Relaxed structures from a DFT study of Sn on Si's site at the Frank partial of vacancy type in Si (Fd-3m)

They can include metastable forms and reference structures, such as a clean host or a free molecule. Learned potentials proposed many of the starting structures, and made any amorphous part.

The defect in the dipole's cell (Si615Sn, charge -2), relaxed in r2SCAN:
616
Lattice="21.269 -20.057 -2.2998 19.0102 20.057 1.6686 0 0 15.3992" pbc="T T T"
Si 31.873 -7.042 -0.557
Si 34.046 -6.038 -0.587
Si 34.07 -3.651 -0.609
Si 29.593 -3.159 -0.605
Si 36.297 -2.779 -0.624
Si 23.008 -13.386 -0.361
Si 23.043 -11.034 -0.365
Si 29.726 -10.604 -0.447
Si 25.272 -10.168 -0.394
Si 25.309 -7.809 -0.394
Si 20.749 -7.298 -0.357
Si 27.497 -6.807 -0.434
Si 20.739 -4.99 -0.351
Si 27.522 -4.432 -0.418
Si 22.942 -4.218 -0.361
Si 18.592 -1.133 -0.363
Si 18.467 -17.271 -0.33
Si 20.732 -16.52 -0.342
Si 20.753 -14.171 -0.341
Si 16.192 -13.318 -0.304
Si 16.207 -10.956 -0.294
Si 18.49 -10.339 -0.329
Si 18.507 -8.02 -0.336
Si 14.022 -6.879 -0.292
Si 14.036 -4.546 -0.328
Si 16.343 -4.167 -0.343
Si 22.759 -1.938 -0.287
Si 11.76 -9.715 -0.195
Si 11.732 -7.328 -0.164
Si 24.867 -1.115 -0.213
Si 7.357 -6.056 -0.084
Si 24.837 1.152 -0.116
Si 7.392 -3.641 -0.043
Si 9.66 -2.889 -0.047
Si 2.822 -0.387 0.042
Si 27.116 1.39 0.044
Si 7.306 0.434 0.13
Si 9.542 -0.353 0.244
Si 30.741 0.367 1.069
Si 32.98 -0.416 1.187
Si 30.752 -3.887 1.321
Si 32.925 -2.852 1.303
Si 13.174 -1.366 1.278
Si 39.712 -0.378 1.302
Si 37.469 0.403 1.277
Si 30.733 -6.311 1.371
Si 15.452 -1.133 1.437
Si 30.614 2.92 1.403
Si 32.891 3.663 1.361
Si 32.926 6.08 1.407
Si 26.376 -13.265 1.537
Si 26.413 -10.89 1.525
Si 28.588 -9.885 1.485
Si 28.636 -7.498 1.479
Si 24.143 -7.143 1.539
Si 26.328 -3.864 1.531
Si 15.418 1.133 1.533
Si 28.541 7.38 1.504
Si 28.515 9.758 1.529
Si 21.874 -17.287 1.579
Si 24.128 -16.493 1.571
Si 17.327 -14.12 1.613
Si 24.15 -14.132 1.561
Si 19.605 -13.42 1.588
Si 19.635 -11.081 1.591
Si 21.891 -10.317 1.564
Si 15.112 -10.094 1.639
Si 21.913 -7.983 1.564
Si 15.111 -7.75 1.627
Si 17.403 -7.241 1.592
Si 17.422 -4.943 1.582
Si 24.137 -4.813 1.555
Si 19.641 -4.226 1.577
Si 12.965 -3.654 1.596
Si 19.606 -1.92 1.571
Si 21.75 -1.151 1.634
Si 17.526 1.955 1.607
Si 26.254 6.908 1.62
Si 24.075 10.977 1.617
Si 24.093 13.338 1.625
Si 12.837 -10.646 1.711
Si 26.076 -1.576 1.716
Si 21.692 1.15 1.685
Si 17.338 4.234 1.681
Si 23.916 4.188 1.676
Si 12.752 4.435 1.739
Si 26.213 4.576 1.673
Si 19.54 5.008 1.672
Si 19.532 7.316 1.678
Si 14.973 7.822 1.714
Si 21.773 8.039 1.658
Si 15.013 10.181 1.714
Si 21.792 10.357 1.65
Si 17.241 11.051 1.685
Si 17.28 13.403 1.681
Si 19.535 14.189 1.661
Si 19.569 16.537 1.666
Si 21.84 17.287 1.659
Si 8.412 -6.994 1.827
Si 10.659 -6.371 1.786
Si 10.661 -3.954 1.836
Si 23.834 1.915 1.788
Si 12.785 6.813 1.753
Si 10.561 10.613 1.767
Si 3.979 -3.557 1.909
Si 6.247 -2.807 1.898
Si 3.996 2.792 1.944
Si 10.681 3.147 1.932
Si 6.226 3.651 1.935
Si 6.244 6.043 1.909
Si 8.414 7.051 1.877
Si 6.193 -0.396 2.029
Si 27.687 0.135 2.026
Si 3.958 0.401 1.979
Si 10.556 0.68 2.226
Si 29.729 -0.665 2.939
Si 12.597 -0.117 3.145
Si 34.093 0.415 3.138
Si 34.061 -3.636 3.232
Si 29.603 -3.134 3.236
Si 36.292 -2.775 3.224
Si 36.329 -0.384 3.189
Si 31.875 -7.042 3.293
Si 34.043 -6.028 3.259
Si 34.037 2.828 3.269
Si 36.309 3.574 3.26
Si 31.867 7.023 3.348
Si 29.727 -10.603 3.403
Si 27.499 -6.801 3.416
Si 27.53 -4.422 3.43
Si 16.449 -1.898 3.382
Si 29.62 3.978 3.355
Si 29.621 6.399 3.39
Si 18.447 -17.271 3.51
Si 20.72 -16.521 3.502
Si 20.751 -14.172 3.508
Si 23.006 -13.387 3.488
Si 16.189 -13.32 3.546
Si 23.042 -11.035 3.484
Si 18.489 -10.34 3.521
Si 25.272 -10.167 3.455
Si 18.506 -8.021 3.514
Si 25.31 -7.807 3.456
Si 20.748 -7.299 3.493
Si 20.737 -4.991 3.499
Si 14.036 -4.547 3.522
Si 16.342 -4.168 3.507
Si 22.94 -4.219 3.49
Si 18.591 -1.134 3.486
Si 18.532 1.167 3.537
Si 14.209 1.592 3.453
Si 25.165 7.773 3.549
Si 25.166 10.117 3.536
Si 27.438 10.679 3.468
Si 16.205 -10.958 3.556
Si 14.02 -6.881 3.557
Si 22.757 -1.938 3.563
Si 24.866 -1.117 3.636
Si 20.676 1.936 3.601
Si 27.312 3.675 3.582
Si 13.95 3.878 3.639
Si 20.628 4.243 3.598
Si 16.14 4.829 3.615
Si 22.844 4.962 3.598
Si 16.138 7.158 3.631
Si 22.875 7.261 3.581
Si 18.368 8 3.607
Si 18.392 10.334 3.605
Si 13.874 10.901 3.646
Si 20.647 11.099 3.58
Si 13.914 13.275 3.635
Si 20.68 13.438 3.581
Si 16.138 14.147 3.609
Si 22.958 14.138 3.558
Si 16.168 16.509 3.601
Si 18.423 17.303 3.594
Si 11.759 -9.716 3.654
Si 11.73 -7.329 3.686
Si 24.831 1.149 3.734
Si 11.649 7.509 3.691
Si 11.699 9.895 3.685
Si 7.356 -6.051 3.766
Si 7.391 -3.637 3.807
Si 9.66 -2.889 3.803
Si 9.554 6.318 3.801
Si 2.822 -0.387 3.892
Si 0.579 0.393 3.867
Si 27.109 1.384 3.894
Si 7.362 2.866 3.862
Si 9.535 3.893 3.85
Si 7.307 0.433 3.98
Si 9.542 -0.353 4.094
Si 30.742 0.369 4.923
Si 32.979 -0.416 5.038
Si 13.174 -1.366 5.127
Si 37.466 0.403 5.126
Si 30.733 -6.307 5.216
Si 30.752 -3.88 5.166
Si 32.926 -2.85 5.154
Si 39.71 -0.377 5.152
Si 30.621 2.909 5.22
Si 32.891 3.66 5.213
Si 28.588 -9.884 5.333
Si 28.637 -7.497 5.327
Si 15.451 -1.134 5.286
Si 32.924 6.077 5.255
Si 28.548 7.356 5.337
Si 21.874 -17.287 5.421
Si 24.127 -16.493 5.416
Si 24.151 -14.132 5.409
Si 19.604 -13.42 5.437
Si 26.376 -13.265 5.386
Si 19.634 -11.081 5.44
Si 26.413 -10.89 5.374
Si 21.891 -10.317 5.414
Si 21.912 -7.984 5.413
Si 17.402 -7.241 5.442
Si 24.143 -7.143 5.388
Si 17.421 -4.943 5.432
Si 24.138 -4.814 5.404
Si 19.641 -4.226 5.427
Si 26.33 -3.864 5.379
Si 12.965 -3.654 5.445
Si 19.605 -1.92 5.42
Si 15.417 1.132 5.383
Si 28.519 9.743 5.369
Si 17.326 -14.12 5.462
Si 15.112 -10.095 5.489
Si 15.111 -7.75 5.476
Si 21.749 -1.151 5.483
Si 21.69 1.15 5.535
Si 17.525 1.954 5.457
Si 17.332 4.234 5.531
Si 23.934 4.184 5.515
Si 26.241 4.566 5.503
Si 19.531 5.009 5.522
Si 26.259 6.901 5.466
Si 19.53 7.316 5.527
Si 21.771 8.041 5.507
Si 21.79 10.359 5.5
Si 24.073 10.979 5.467
Si 17.242 11.051 5.535
Si 24.093 13.34 5.474
Si 17.281 13.403 5.531
Si 19.536 14.189 5.511
Si 19.569 16.538 5.516
Si 21.84 17.287 5.509
Si 12.837 -10.647 5.561
Si 10.659 -6.372 5.636
Si 26.074 -1.577 5.567
Si 23.833 1.913 5.638
Si 12.752 4.434 5.589
Si 12.785 6.812 5.603
Si 14.973 7.821 5.565
Si 15.014 10.18 5.565
Si 10.562 10.613 5.616
Si 8.412 -6.994 5.672
Si 10.661 -3.954 5.686
Si 6.247 -2.808 5.75
Si 8.414 7.051 5.727
Si 3.979 -3.557 5.759
Si 3.959 0.401 5.829
Si 4 2.792 5.793
Si 10.681 3.146 5.782
Si 6.229 3.651 5.784
Si 6.245 6.043 5.759
Si 6.194 -0.396 5.879
Si 27.686 0.131 5.875
Si 10.556 0.68 6.076
Si 29.728 -0.669 6.789
Si 36.329 -0.384 7.039
Si 12.597 -0.118 6.995
Si 34.092 0.414 6.989
Si 31.876 -7.046 7.136
Si 34.043 -6.03 7.107
Si 34.062 -3.637 7.082
Si 29.604 -3.138 7.085
Si 36.293 -2.776 7.074
Si 34.036 2.827 7.123
Si 36.309 3.574 7.111
Si 16.449 -1.897 7.232
Si 29.618 3.977 7.166
Si 29.62 6.398 7.233
Si 31.867 7.022 7.196
Si 20.731 -16.52 7.347
Si 23.008 -13.386 7.337
Si 23.044 -11.034 7.333
Si 29.726 -10.604 7.251
Si 25.273 -10.167 7.304
Si 25.311 -7.807 7.304
Si 20.748 -7.299 7.343
Si 27.499 -6.802 7.265
Si 20.737 -4.991 7.348
Si 27.53 -4.423 7.279
Si 22.94 -4.219 7.338
Si 18.591 -1.134 7.336
Si 14.209 1.591 7.303
Si 27.439 10.679 7.306
Si 18.466 -17.271 7.351
Si 20.753 -14.17 7.356
Si 16.191 -13.319 7.396
Si 16.206 -10.957 7.405
Si 18.489 -10.339 7.37
Si 18.506 -8.02 7.364
Si 14.021 -6.88 7.406
Si 14.036 -4.546 7.371
Si 16.342 -4.167 7.356
Si 22.755 -1.939 7.412
Si 18.532 1.167 7.387
Si 27.313 3.672 7.427
Si 20.628 4.243 7.44
Si 22.843 4.962 7.431
Si 22.875 7.261 7.427
Si 25.166 7.772 7.393
Si 25.166 10.116 7.381
Si 20.647 11.099 7.431
Si 20.681 13.438 7.431
Si 22.958 14.138 7.408
Si 16.165 16.511 7.449
Si 18.421 17.304 7.443
Si 11.76 -9.716 7.504
Si 11.731 -7.329 7.536
Si 24.863 -1.117 7.486
Si 20.676 1.936 7.451
Si 13.95 3.877 7.49
Si 16.139 4.828 7.467
Si 16.139 7.157 7.482
Si 11.649 7.507 7.54
Si 18.368 8 7.457
Si 11.7 9.893 7.533
Si 18.392 10.333 7.456
Si 13.873 10.904 7.494
Si 13.913 13.28 7.481
Si 16.137 14.149 7.458
Si 7.358 -6.056 7.616
Si 24.832 1.15 7.584
Si 7.392 -3.641 7.657
Si 9.66 -2.89 7.653
Si 2.823 -0.387 7.741
Si 0.579 0.393 7.715
Si 27.111 1.38 7.743
Si 7.362 2.866 7.713
Si 9.535 3.892 7.7
Si 9.555 6.317 7.65
Si 7.307 0.433 7.83
Si 9.542 -0.353 7.944
Si 30.736 0.361 8.773
Si 32.978 -0.418 8.888
Si 30.757 -3.898 9.008
Si 32.927 -2.855 9.005
Si 13.174 -1.366 8.978
Si 39.713 -0.378 9
Si 37.47 0.403 8.974
Si 30.614 2.917 9.037
Si 30.736 -6.319 9.061
Si 15.452 -1.134 9.136
Si 32.89 3.66 9.067
Si 32.925 6.077 9.104
Si 26.375 -13.266 9.236
Si 26.413 -10.891 9.223
Si 28.588 -9.887 9.182
Si 28.637 -7.5 9.176
Si 24.144 -7.143 9.237
Si 26.328 -3.866 9.227
Si 15.417 1.132 9.233
Si 28.541 7.378 9.171
Si 28.515 9.756 9.211
Si 21.871 -17.288 9.274
Si 24.125 -16.494 9.267
Si 17.332 -14.117 9.311
Si 24.15 -14.132 9.259
Si 19.608 -13.418 9.286
Si 19.637 -11.079 9.289
Si 21.893 -10.316 9.263
Si 15.114 -10.091 9.338
Si 21.914 -7.982 9.262
Si 15.112 -7.747 9.325
Si 17.404 -7.24 9.292
Si 17.422 -4.942 9.282
Si 24.137 -4.814 9.253
Si 19.642 -4.225 9.277
Si 12.965 -3.655 9.295
Si 19.606 -1.919 9.27
Si 21.749 -1.151 9.334
Si 17.526 1.954 9.308
Si 26.213 4.572 9.335
Si 26.256 6.905 9.311
Si 21.792 10.357 9.35
Si 24.075 10.977 9.315
Si 24.094 13.338 9.324
Si 12.84 -10.647 9.411
Si 26.068 -1.579 9.416
Si 21.692 1.15 9.385
Si 17.338 4.234 9.381
Si 23.915 4.188 9.354
Si 12.752 4.435 9.44
Si 19.54 5.008 9.372
Si 19.532 7.315 9.377
Si 14.973 7.821 9.414
Si 21.773 8.038 9.356
Si 15.014 10.18 9.412
Si 17.241 11.051 9.385
Si 17.281 13.403 9.379
Si 19.536 14.189 9.36
Si 19.569 16.538 9.365
Si 21.84 17.287 9.359
Si 8.413 -6.998 9.524
Si 10.659 -6.372 9.486
Si 10.661 -3.954 9.536
Si 23.834 1.916 9.488
Si 12.785 6.812 9.453
Si 10.562 10.611 9.463
Si 3.979 -3.558 9.608
Si 6.247 -2.809 9.598
Si 3.996 2.792 9.642
Si 10.682 3.146 9.632
Si 6.226 3.651 9.634
Si 6.244 6.043 9.608
Si 8.414 7.051 9.576
Si 6.194 -0.397 9.729
Si 27.683 0.125 9.726
Si 3.959 0.401 9.678
Si 10.556 0.679 9.926
Si 29.715 -0.729 10.612
Si 12.597 -0.118 10.845
Si 34.098 0.409 10.838
Si 34.069 -3.652 10.925
Si 29.601 -3.173 10.922
Si 36.296 -2.779 10.922
Si 36.333 -0.387 10.887
Si 36.335 3.575 10.947
Si 29.547 4.048 10.909
Si 31.874 -7.044 10.989
Si 34.046 -6.039 10.954
Si 34.077 2.827 10.956
Si 31.87 7.022 11.045
Si 29.726 -10.604 11.101
Si 27.498 -6.809 11.114
Si 27.523 -4.434 11.127
Si 16.449 -1.897 11.082
Si 29.611 6.435 11.064
Si 18.455 -17.272 11.21
Si 20.724 -16.522 11.202
Si 20.752 -14.172 11.207
Si 23.007 -13.387 11.187
Si 16.207 -13.297 11.245
Si 23.043 -11.035 11.184
Si 18.499 -10.329 11.22
Si 25.272 -10.169 11.154
Si 18.512 -8.013 11.214
Si 25.309 -7.81 11.155
Si 20.753 -7.293 11.193
Si 20.741 -4.987 11.198
Si 14.036 -4.547 11.222
Si 16.343 -4.168 11.206
Si 22.944 -4.215 11.189
Si 18.592 -1.134 11.186
Si 18.533 1.167 11.237
Si 14.208 1.591 11.153
Si 25.167 7.772 11.243
Si 25.167 10.116 11.232
Si 27.441 10.673 11.161
Si 16.218 -10.94 11.255
Si 14.021 -6.88 11.257
Si 22.758 -1.935 11.263
Si 24.866 -1.112 11.338
Si 20.677 1.936 11.301
Si 27.279 3.684 11.252
Si 13.952 3.878 11.34
Si 20.636 4.243 11.294
Si 16.142 4.829 11.316
Si 22.854 4.961 11.289
Si 16.139 7.158 11.331
Si 22.877 7.26 11.278
Si 18.369 8 11.307
Si 18.392 10.333 11.305
Si 13.873 10.901 11.342
Si 20.648 11.098 11.28
Si 13.914 13.274 11.327
Si 20.681 13.437 11.281
Si 16.138 14.147 11.307
Si 22.958 14.137 11.257
Si 16.168 16.508 11.297
Si 18.423 17.303 11.292
Si 11.761 -9.716 11.353
Si 11.731 -7.329 11.386
Si 24.841 1.154 11.432
Si 11.649 7.508 11.389
Si 11.699 9.895 11.383
Si 7.358 -6.056 11.466
Si 7.392 -3.64 11.507
Si 9.66 -2.889 11.503
Si 9.534 3.892 11.55
Si 9.554 6.318 11.5
Si 2.822 -0.387 11.591
Si 0.579 0.393 11.565
Si 27.123 1.389 11.589
Si 7.36 2.866 11.562
Si 7.306 0.433 11.679
Si 9.542 -0.353 11.794
Si 30.752 0.178 12.605
Si 33.012 -0.468 12.735
Si 13.174 -1.366 12.828
Si 37.468 0.401 12.826
Si 30.734 -6.311 12.917
Si 30.752 -3.887 12.868
Si 32.945 -2.887 12.855
Si 39.712 -0.378 12.851
Sn 30.593 2.85 12.932
Si 33.035 3.7 12.914
Si 28.589 -9.887 13.033
Si 28.636 -7.499 13.027
Si 15.451 -1.134 12.986
Si 32.949 6.101 12.955
Si 28.544 7.361 13.036
Si 21.871 -17.288 13.125
Si 24.125 -16.494 13.117
Si 24.15 -14.132 13.109
Si 19.608 -13.418 13.138
Si 26.375 -13.265 13.086
Si 19.638 -11.079 13.14
Si 26.413 -10.89 13.074
Si 21.893 -10.315 13.114
Si 21.914 -7.982 13.113
Si 17.405 -7.239 13.142
Si 24.145 -7.142 13.088
Si 17.423 -4.941 13.132
Si 24.14 -4.812 13.103
Si 19.643 -4.225 13.127
Si 26.332 -3.862 13.079
Si 12.965 -3.654 13.145
Si 19.607 -1.918 13.12
Si 15.417 1.132 13.083
Si 28.519 9.745 13.068
Si 17.331 -14.118 13.163
Si 15.116 -10.09 13.188
Si 15.113 -7.746 13.177
Si 21.751 -1.15 13.184
Si 21.695 1.152 13.234
Si 17.526 1.954 13.157
Si 17.338 4.234 13.231
Si 23.936 4.187 13.214
Si 26.241 4.574 13.199
Si 19.54 5.008 13.222
Si 26.255 6.907 13.165
Si 19.533 7.315 13.227
Si 21.774 8.039 13.207
Si 21.792 10.357 13.2
Si 24.075 10.977 13.166
Si 17.242 11.051 13.234
Si 24.094 13.338 13.174
Si 17.28 13.402 13.23
Si 19.536 14.188 13.21
Si 19.57 16.537 13.215
Si 21.84 17.287 13.208
Si 12.841 -10.644 13.26
Si 10.659 -6.372 13.336
Si 26.078 -1.573 13.266
Si 23.839 1.916 13.336
Si 12.752 4.435 13.289
Si 12.785 6.813 13.302
Si 14.973 7.821 13.264
Si 15.013 10.181 13.263
Si 10.561 10.612 13.314
Si 8.413 -6.999 13.374
Si 10.661 -3.954 13.386
Si 6.247 -2.808 13.448
Si 8.414 7.051 13.426
Si 3.979 -3.558 13.458
Si 3.959 0.401 13.528
Si 3.996 2.792 13.493
Si 10.681 3.146 13.481
Si 6.226 3.651 13.484
Si 6.244 6.043 13.458
Si 6.194 -0.397 13.579
Si 27.692 0.137 13.576
Si 10.556 0.68 13.776
Si 29.712 -0.71 14.505
Si 36.332 -0.387 14.74
Si 12.597 -0.117 14.694
Si 34.096 0.41 14.686
Si 34.079 2.826 14.837
Si 36.337 3.574 14.825
Si 16.45 -1.897 14.932
Si 31.873 7.026 14.898
Si 14.208 1.592 15.003
Si 29.548 4.057 15.018
Si 29.613 6.445 14.959
Si 27.441 10.673 15.012
Si 18.534 1.168 15.086
Si 20.678 1.937 15.15
Si 20.637 4.244 15.143
Si 22.855 4.962 15.139
Si 22.876 7.26 15.129
Si 25.166 7.773 15.097
Si 25.168 10.116 15.083
Si 20.648 11.098 15.13
Si 20.681 13.437 15.131
Si 22.958 14.137 15.107
Si 16.167 16.508 15.149
Si 18.422 17.303 15.142
Si 27.269 3.69 15.157
Si 13.951 3.878 15.189
Si 16.141 4.829 15.165
Si 16.139 7.158 15.181
Si 11.649 7.509 15.24
Si 18.369 8 15.156
Si 11.698 9.896 15.234
Si 18.392 10.333 15.155
Si 13.873 10.902 15.193
Si 13.913 13.276 15.181
Si 16.138 14.147 15.158
Si 0.579 0.393 15.416
Si 7.36 2.866 15.412
Si 9.534 3.893 15.4
Si 9.554 6.318 15.35
